Relaxed structures from a DFT study of the In vacancy at the In core of the perfect 60° dislocation in InP (F-43m)

They can include metastable forms and reference structures, such as a clean host or a free molecule. Learned potentials proposed many of the starting structures, and made any amorphous part.

The defect in the dipole's cell (In287P288, charge -2), relaxed in r2SCAN:
575
Lattice="19.6787 -20.5315 -0.9592 23.5939 20.5315 0.4259 0 0 16.707" pbc="T T T"
P 25.861 -0.423 -0.279
P 23.948 -3.829 -0.06
In 19.06 -2.971 -0.065
In 28.248 0.478 -0.147
P 16.717 -3.879 0.038
In 26.361 -2.953 -0.037
P 21.719 -7.247 0.123
P 29.083 -7.187 0.14
In 24.127 -6.389 0.093
P 31.534 -3.574 0.124
P 21.504 -17.534 0.208
In 23.965 -16.657 0.2
P 24.133 -14.09 0.221
In 26.582 -13.254 0.228
P 26.64 -10.669 0.192
In 21.781 -9.808 0.198
In 29.076 -9.795 0.218
In 16.909 -6.417 0.205
In 31.502 -6.21 0.203
P 11.422 -0.632 0.234
In 16.791 -16.678 0.269
P 16.945 -14.123 0.332
In 19.341 -13.238 0.259
P 19.38 -10.681 0.258
In 14.616 -9.851 0.392
P 14.552 -7.32 0.405
In 34.119 -2.928 0.415
P 12.239 -10.722 0.527
In 12.064 -3.084 0.451
In 9.826 -6.616 0.638
P 42.116 -0.464 0.584
P 34.924 -0.42 0.646
In 37.438 0.448 0.603
P 7.411 -7.332 0.762
P 9.804 -4.128 0.797
P 37.979 2.966 0.765
In 33.296 4.038 0.826
In 5.353 -2.933 0.926
P 31.139 2.805 0.949
In 35.832 7.289 0.873
P 33.423 6.551 0.98
P 6.032 -0.447 1.137
In 1.3 0.465 1.103
In 31.014 10.681 1.102
In 8.568 0.385 1.16
P 9.211 2.898 1.192
In 28.675 7.337 1.19
P 28.621 9.867 1.211
In 11.799 3.607 1.28
P 11.775 6.254 1.257
P 26.318 6.417 1.303
In 14.191 7.21 1.324
P 14.207 9.825 1.261
P 21.488 9.811 1.341
In 16.643 10.675 1.327
In 23.887 10.688 1.305
P 23.95 13.247 1.342
P 16.72 13.26 1.327
In 26.345 14.146 1.293
In 26.483 3.863 1.355
P 19.12 6.388 1.386
In 21.527 7.247 1.372
In 19.166 14.094 1.366
P 19.392 16.659 1.434
P 26.542 16.697 1.389
In 21.849 17.544 1.435
P 14.93 -0.555 1.472
P 16.867 2.954 1.45
P 24.127 2.958 1.482
In 19.277 3.821 1.481
In 17.275 0.404 1.639
P 22.187 -0.455 1.74
In 24.564 0.422 1.747
P 29.825 -0.152 1.826
P 20.29 -3.845 2.043
In 22.675 -2.982 2.005
P 27.7 -3.767 2.069
In 15.505 -3.005 2.108
In 30.094 -2.682 2.117
P 25.383 -7.231 2.191
In 20.493 -6.395 2.204
In 27.806 -6.339 2.208
P 17.919 -17.572 2.345
In 20.342 -16.66 2.301
P 20.518 -14.101 2.341
In 22.937 -13.228 2.309
P 22.992 -10.662 2.287
P 30.276 -10.722 2.319
In 18.187 -9.82 2.349
In 25.416 -9.804 2.272
P 18.112 -7.274 2.293
P 32.723 -7.161 2.31
In 15.795 -13.234 2.429
P 15.804 -10.695 2.469
In 13.359 -6.484 2.506
In 35.191 -6.382 2.452
P 13.224 -3.963 2.517
P 35.368 -3.799 2.502
In 11.038 -9.923 2.631
In 37.883 -2.996 2.563
P 11.013 -7.412 2.706
P 38.516 -0.478 2.696
In 40.981 0.431 2.675
In 34.308 0.811 2.735
In 6.285 -6.442 2.868
In 8.775 -3.174 2.914
In 36.905 3.934 2.855
P 6.373 -3.907 2.995
P 34.458 3.276 2.964
In 30.007 3.839 2.983
P 36.997 6.457 2.954
In 32.224 7.341 3.082
P 2.435 -0.429 3.185
In 4.907 0.463 3.22
P 5.471 2.993 3.246
P 29.885 6.404 3.206
P 32.212 9.861 3.168
P 9.525 -0.733 3.28
In 7.986 3.796 3.275
P 8.103 6.382 3.28
In 10.57 7.19 3.332
In 27.448 10.72 3.306
In 13.004 10.751 3.334
In 13.565 0.258 3.436
P 13.144 2.84 3.392
P 27.675 2.973 3.434
P 15.455 6.367 3.429
In 25.124 7.27 3.391
P 17.862 9.81 3.42
P 25.07 9.825 3.386
In 20.283 10.664 3.431
P 20.362 13.231 3.449
P 27.482 13.26 3.37
In 22.778 14.11 3.438
In 15.563 3.78 3.507
P 22.74 6.393 3.464
In 17.879 7.233 3.465
P 23.005 16.669 3.513
In 25.426 17.586 3.489
P 20.529 2.967 3.589
In 22.915 3.836 3.55
In 28.213 0.443 3.663
P 18.556 -0.454 3.771
P 25.838 -0.451 3.85
In 20.934 0.424 3.789
P 23.94 -3.84 4.118
In 19.059 -2.972 4.111
In 26.355 -2.974 4.115
P 16.716 -3.879 4.215
P 21.715 -7.253 4.299
P 29.087 -7.184 4.312
In 24.123 -6.398 4.266
P 31.548 -3.564 4.257
P 21.505 -17.535 4.381
In 16.779 -16.68 4.435
In 23.965 -16.657 4.375
P 24.134 -14.09 4.397
In 26.583 -13.254 4.403
In 19.337 -13.24 4.434
P 19.377 -10.684 4.434
P 26.642 -10.668 4.366
In 21.778 -9.812 4.374
In 29.077 -9.793 4.392
In 16.909 -6.416 4.381
In 31.509 -6.203 4.369
P 11.423 -0.635 4.411
P 16.939 -14.125 4.507
In 14.619 -9.847 4.57
P 14.553 -7.317 4.582
In 12.063 -3.088 4.627
In 34.131 -2.902 4.571
P 12.24 -10.71 4.706
P 42.121 -0.466 4.75
In 9.824 -6.621 4.812
In 37.416 0.445 4.796
P 7.41 -7.341 4.935
P 34.883 -0.387 4.85
P 37.962 2.964 4.928
P 9.803 -4.132 4.972
In 5.353 -2.933 5.103
In 35.843 7.304 5.063
P 31.061 3.168 5.226
In 33.395 4.072 5.158
P 33.428 6.579 5.167
P 6.033 -0.447 5.313
In 8.568 0.385 5.336
In 1.302 0.465 5.275
In 28.689 7.288 5.289
In 31.012 10.672 5.269
P 9.212 2.898 5.368
P 11.775 6.254 5.434
P 14.207 9.825 5.437
P 28.628 9.829 5.361
In 11.799 3.607 5.457
In 26.487 3.854 5.502
P 26.324 6.405 5.47
In 14.191 7.21 5.501
In 21.527 7.246 5.548
P 21.487 9.81 5.519
In 16.643 10.675 5.503
In 23.886 10.687 5.48
P 23.95 13.246 5.518
P 16.721 13.261 5.502
In 19.167 14.093 5.539
In 26.344 14.148 5.47
P 14.931 -0.553 5.649
P 16.868 2.955 5.628
P 24.131 2.959 5.648
P 19.121 6.388 5.563
P 19.392 16.658 5.603
P 26.542 16.698 5.566
In 21.85 17.543 5.608
In 19.277 3.822 5.657
In 17.275 0.405 5.816
P 22.193 -0.455 5.908
P 29.31 -0.433 5.93
In 24.572 0.426 5.888
P 20.288 -3.844 6.219
P 27.683 -3.8 6.245
In 22.674 -2.983 6.18
In 15.506 -3.003 6.285
In 30.133 -2.885 6.309
In 31.377 0.879 6.251
In 25.413 -9.814 6.448
P 25.375 -7.242 6.368
In 20.493 -6.395 6.38
In 27.799 -6.37 6.385
P 17.915 -17.569 6.512
In 20.339 -16.661 6.472
P 20.517 -14.102 6.516
In 22.936 -13.231 6.485
P 22.989 -10.666 6.463
P 30.277 -10.721 6.494
In 18.189 -9.819 6.526
P 18.112 -7.272 6.469
P 32.724 -7.157 6.482
In 15.8 -13.231 6.608
P 15.807 -10.693 6.646
In 35.192 -6.375 6.624
In 13.362 -6.479 6.684
P 13.225 -3.959 6.694
P 35.373 -3.791 6.662
In 37.889 -3 6.735
In 11.046 -9.909 6.812
In 40.993 0.432 6.84
P 11.016 -7.401 6.884
P 38.535 -0.486 6.856
In 6.285 -6.446 7.041
In 33.994 0.702 7.042
In 36.939 3.929 7.046
In 8.775 -3.175 7.089
P 37.007 6.455 7.134
P 6.373 -3.91 7.17
P 34.552 3.173 7.191
In 29.905 4.046 7.328
In 32.251 7.376 7.277
P 32.216 9.89 7.348
P 2.434 -0.428 7.36
In 4.906 0.464 7.395
P 5.471 2.994 7.421
P 29.864 6.555 7.41
P 9.526 -0.733 7.456
In 7.987 3.797 7.451
P 8.103 6.383 7.456
In 10.571 7.191 7.508
In 27.456 10.701 7.46
In 13.005 10.752 7.51
P 27.485 13.246 7.537
In 13.566 0.26 7.614
P 13.146 2.841 7.569
P 27.642 3.001 7.633
P 15.456 6.368 7.606
P 22.746 6.391 7.638
In 17.879 7.232 7.642
In 25.13 7.267 7.561
P 17.862 9.811 7.597
P 25.073 9.821 7.558
In 20.283 10.665 7.608
P 20.36 13.233 7.625
In 22.777 14.11 7.614
In 15.565 3.78 7.684
In 22.919 3.834 7.724
P 23.004 16.669 7.689
In 25.425 17.588 7.665
P 20.533 2.967 7.764
P 18.561 -0.453 7.947
P 25.762 -0.473 8.037
In 20.941 0.424 7.963
In 28.083 0.49 7.976
P 23.937 -3.845 8.294
In 19.06 -2.971 8.288
In 26.353 -2.99 8.299
In 24.121 -6.403 8.444
P 16.717 -3.877 8.392
P 26.642 -10.669 8.544
P 21.713 -7.254 8.476
P 29.09 -7.187 8.493
P 31.575 -3.569 8.462
P 21.505 -17.534 8.554
In 16.801 -16.678 8.617
In 23.966 -16.658 8.55
P 24.134 -14.09 8.573
In 26.583 -13.255 8.58
In 19.342 -13.239 8.611
P 19.378 -10.683 8.61
In 21.779 -9.813 8.551
In 29.079 -9.798 8.571
In 16.911 -6.414 8.558
In 31.518 -6.219 8.552
P 11.423 -0.632 8.589
P 16.947 -14.124 8.685
In 14.622 -9.844 8.747
P 14.554 -7.315 8.759
In 12.065 -3.084 8.805
In 34.191 -2.896 8.761
P 12.244 -10.708 8.884
P 42.121 -0.462 8.924
In 9.826 -6.615 8.991
P 35.012 -0.421 9.038
In 37.464 0.44 8.965
P 7.411 -7.33 9.114
P 37.998 2.961 9.115
P 9.804 -4.127 9.15
In 35.851 7.306 9.24
In 5.352 -2.933 9.277
In 33.432 4.073 9.298
P 31.075 3.197 9.42
P 33.436 6.58 9.351
P 6.03 -0.447 9.489
In 8.566 0.385 9.512
In 1.302 0.465 9.45
P 9.211 2.898 9.545
In 28.661 7.348 9.515
In 31.015 10.685 9.454
In 11.799 3.608 9.634
P 11.774 6.255 9.61
P 14.207 9.827 9.613
P 28.619 9.875 9.552
In 26.346 14.142 9.638
In 26.46 3.868 9.721
P 19.124 6.388 9.74
P 26.315 6.417 9.656
In 14.191 7.211 9.678
In 21.531 7.245 9.724
P 21.49 9.81 9.694
In 16.643 10.677 9.678
In 23.89 10.685 9.654
P 23.951 13.245 9.693
P 16.72 13.263 9.675
In 19.167 14.096 9.716
P 26.541 16.695 9.74
P 14.936 -0.55 9.826
P 16.873 2.956 9.805
P 24.116 2.956 9.835
In 19.284 3.821 9.836
P 19.393 16.66 9.78
In 21.85 17.546 9.784
In 17.283 0.406 9.995
P 22.177 -0.46 10.095
P 29.314 -0.41 10.124
In 24.547 0.425 10.099
P 20.288 -3.846 10.396
P 27.679 -3.798 10.429
In 22.674 -2.986 10.36
In 31.421 0.869 10.364
P 25.376 -7.24 10.545
In 15.507 -3 10.462
In 30.123 -2.883 10.489
P 22.991 -10.664 10.641
In 25.415 -9.813 10.626
P 18.113 -7.272 10.646
In 20.493 -6.395 10.558
In 27.8 -6.372 10.564
P 17.935 -17.57 10.693
In 20.352 -16.659 10.651
P 20.522 -14.1 10.694
In 22.94 -13.229 10.663
P 30.276 -10.722 10.674
In 18.191 -9.818 10.703
P 32.727 -7.161 10.666
In 15.803 -13.232 10.785
P 15.809 -10.693 10.823
In 35.198 -6.387 10.806
In 13.364 -6.476 10.861
P 13.227 -3.956 10.871
P 35.389 -3.809 10.857
In 37.899 -2.996 10.917
In 11.048 -9.906 10.989
P 38.563 -0.487 11.043
In 41.008 0.432 11.026
P 11.017 -7.398 11.061
In 6.284 -6.437 11.22
In 34.041 0.681 11.159
In 36.941 3.924 11.217
P 6.372 -3.903 11.347
In 8.775 -3.171 11.267
P 37.012 6.452 11.311
P 34.554 3.165 11.351
P 2.43 -0.428 11.538
In 29.916 4.046 11.544
In 32.253 7.377 11.46
P 32.218 9.892 11.526
P 9.526 -0.73 11.633
In 4.904 0.463 11.573
P 5.468 2.993 11.598
In 7.985 3.795 11.628
P 8.102 6.381 11.634
P 29.864 6.56 11.593
P 13.146 2.842 11.745
In 10.57 7.189 11.686
P 25.07 9.826 11.739
In 13.005 10.748 11.688
In 27.445 10.726 11.654
P 27.481 13.265 11.719
In 13.567 0.261 11.789
P 27.647 3.009 11.823
P 15.457 6.369 11.782
P 22.742 6.392 11.819
In 17.881 7.235 11.818
In 25.123 7.271 11.753
P 17.862 9.813 11.772
In 20.284 10.666 11.783
P 20.361 13.235 11.802
In 22.779 14.113 11.79
In 25.425 17.585 11.841
P 20.536 2.968 11.947
In 15.565 3.781 11.86
In 22.922 3.835 11.921
P 23.002 16.672 11.867
P 18.565 -0.451 12.129
P 25.784 -0.461 12.225
In 20.946 0.426 12.157
In 28.111 0.507 12.209
P 23.94 -3.84 12.473
In 19.062 -2.969 12.466
In 26.356 -2.981 12.49
In 24.123 -6.398 12.623
P 16.718 -3.875 12.569
P 31.571 -3.563 12.635
P 21.505 -17.534 12.738
In 23.966 -16.658 12.73
P 26.642 -10.668 12.722
In 21.78 -9.81 12.728
In 29.078 -9.796 12.749
P 21.715 -7.251 12.653
P 29.089 -7.185 12.672
In 16.913 -6.413 12.735
In 31.515 -6.214 12.732
In 16.807 -16.678 12.789
P 24.134 -14.09 12.751
In 26.583 -13.255 12.758
In 19.345 -13.237 12.788
P 19.38 -10.681 12.788
P 11.423 -0.63 12.764
P 16.95 -14.123 12.861
In 14.624 -9.843 12.923
P 14.556 -7.314 12.935
In 34.186 -2.89 12.936
In 12.065 -3.081 12.982
P 12.246 -10.707 13.059
P 42.122 -0.463 13.115
In 37.456 0.438 13.132
In 9.826 -6.613 13.168
P 35 -0.416 13.203
P 7.411 -7.325 13.29
P 9.805 -4.125 13.327
P 38.008 2.957 13.285
In 35.849 7.307 13.412
In 5.352 -2.932 13.456
In 33.429 4.059 13.459
P 33.438 6.573 13.528
In 1.303 0.465 13.633
P 31.069 3.223 13.63
In 31.013 10.69 13.629
P 6.03 -0.446 13.667
In 8.566 0.386 13.69
P 9.21 2.899 13.722
In 28.658 7.35 13.699
P 28.618 9.879 13.729
In 11.799 3.607 13.81
P 11.775 6.254 13.787
P 26.316 6.413 13.837
P 14.208 9.825 13.792
In 23.887 10.69 13.834
In 26.345 14.148 13.824
In 26.494 3.863 13.94
P 19.121 6.39 13.916
In 14.191 7.21 13.854
In 21.528 7.248 13.905
P 21.488 9.812 13.871
In 16.644 10.675 13.857
P 23.95 13.249 13.871
P 16.721 13.26 13.86
In 19.167 14.095 13.896
P 26.54 16.699 13.92
P 14.932 -0.551 14.002
P 16.869 2.956 13.981
P 24.137 2.961 14.021
In 19.279 3.823 14.013
P 19.392 16.66 13.966
In 21.849 17.546 13.966
In 17.277 0.406 14.171
P 22.209 -0.446 14.281
In 24.594 0.434 14.308
P 29.315 -0.39 14.356
In 22.677 -2.977 14.539
P 20.292 -3.84 14.573
P 27.688 -3.785 14.61
In 15.508 -3.001 14.639
P 25.377 -7.236 14.723
In 20.496 -6.391 14.736
In 27.8 -6.359 14.742
In 30.134 -2.854 14.669
In 31.371 0.944 14.72
In 20.344 -16.66 14.832
In 22.938 -13.229 14.84
P 22.991 -10.663 14.818
In 25.415 -9.809 14.803
P 18.116 -7.269 14.823
P 32.723 -7.158 14.846
P 17.921 -17.568 14.878
P 20.519 -14.101 14.872
P 30.276 -10.722 14.851
In 18.193 -9.815 14.881
In 15.806 -13.226 14.959
P 15.811 -10.689 15
In 13.365 -6.475 15.037
In 35.192 -6.38 14.985
P 13.227 -3.955 15.048
P 35.371 -3.798 15.044
In 37.885 -2.999 15.1
In 11.05 -9.903 15.164
P 11.019 -7.396 15.237
P 38.535 -0.486 15.226
In 40.992 0.433 15.209
In 34.016 0.71 15.294
In 6.285 -6.441 15.399
In 8.775 -3.173 15.445
In 36.956 3.936 15.379
P 6.373 -3.906 15.525
P 34.582 3.173 15.508
P 37.017 6.459 15.482
In 32.247 7.391 15.628
P 2.433 -0.428 15.719
P 32.221 9.903 15.7
P 9.525 -0.732 15.81
In 4.906 0.464 15.752
P 5.47 2.993 15.777
In 7.986 3.796 15.806
In 29.981 4.076 15.818
P 8.103 6.382 15.811
P 29.861 6.586 15.776
In 27.45 10.715 15.839
P 13.144 2.841 15.922
In 10.57 7.19 15.863
In 25.126 7.276 15.93
P 25.07 9.829 15.916
In 13.004 10.751 15.865
P 27.483 13.257 15.899
In 13.565 0.259 15.966
P 27.701 2.986 16.009
In 15.563 3.78 16.037
P 15.455 6.368 15.959
P 22.743 6.393 15.995
In 17.879 7.233 15.996
P 17.862 9.811 15.951
In 20.283 10.666 15.961
P 20.361 13.233 15.981
In 22.778 14.112 15.969
P 23.004 16.67 16.046
In 25.425 17.587 16.02
P 20.531 2.968 16.12
In 22.918 3.835 16.092
P 18.559 -0.453 16.302
In 20.939 0.426 16.324
